LuAlO3 (P63/mmc): theory against experiment

Lattice constant a. Measurements give 3.614 Å. Calculations give 3.369 Å with DFT-PBEsol, 3.385 Å with DFT-PBE and 3.376 Å with DFT-r2SCAN.

Lattice constant c. In the lab it is 10.5 Å. Calculations give 11.5 Å with DFT-PBE, 11.49 Å with DFT-PBEsol and 11.49 Å with DFT-r2SCAN.